ReNb₂ZrS₈ (space group #156), +1.6% biaxial strain in the (0001) plane
functional: HSE06+D3(BJ)
net magnetic moment: 0.13 μB/atom

Al₄AgCuCo₄ (space group #6)
functional: EAM (force field)
remark: doubtful: it relaxed to a cell whose proportions differ from the given one's by over 8%
shear modulus (Hill average): 41.66 GPa
Young's modulus (Hill average): 111.0 GPa
highest zone-centre vibration of the computed cell: 353.3 cm⁻¹
energy of mixing from Co2AgAl2 and Co2CuAl2 in the R3m structure: 1.829 meV/atom
Poisson's ratio (Hill average): 0.333
longitudinal speed of sound in a polycrystal: 5.210 km/s

Sn₃GaAu₄Mg₄ (space group #215)
functional: rev-vdW-DF2
density of states within about 0.4 eV of the Fermi level: 0.339 states/eV per atom

ordered Sn₀.₅Ge₀.₂₅Si₀.₂₅ (space group #25), -2.25% uniaxial strain along [010]
functional: HSE06
density of states within about 0.2 eV of the Fermi level: 0.019 states/eV per atom